Simulation summary

DFT (r2SCAN) predicts that Na2CuSbS4 in #121 has a lowest optical-branch frequency at the BZ center (negative for an imaginary mode) of 72.90 cm⁻¹.
DFT (PBEsol) predicts that BeZn3S2Se2 in Cmm2 (remark: without LO-TO splitting) has an ω_max(Γ) of 485 cm⁻¹.
MACE-MPA-0 (machine-learned potential) gives V3Co4Zn in R-3m a formation enthalpy of -0.12 eV/atom.
hybrid DFT (HSE06) predicts that BaSrZn2In2 in P-3m1 has a computed band-gap energy of 0.00 eV.